Formula	Symmetry	Method	Remark	Mixing enthalpy with respect to Pca21 ZnGaPO and Pca21 ZnAlPO [meV atom⁻¹]
triclinic Al3GaO4P4Zn4	P1, no. 1	HSE06 hybrid DFT	doubtful: it includes the strain energy of another functional's geometry	0.286
monoclinic AlGaO2P2Zn2	Pc, no. 7	WC	doubtful: it includes the strain energy of another functional's geometry	-0.412